r²SCAN+rVV10 gives Ca3RuFe2O9 (P-3m1) a net magnetization of 0.69 Bohr magnetons per atom.
HSE06 gives a (100)-oriented surface of monoclinic GaLa3Si (P21/m) (13.7 Å film) a computed band gap E_g of 0.00 eV.
r²SCAN predicts that a neutral interstitial boron atom in tetragonal AgPd14Mn (P4/mmm) (32-atom cell) (remark: doubtful) has a net spin magnetisation per cell of 14.11 μB.
PBEsol gives tetragonal AlGa6Mg (P4/mmm) a compression modulus of 60 GPa.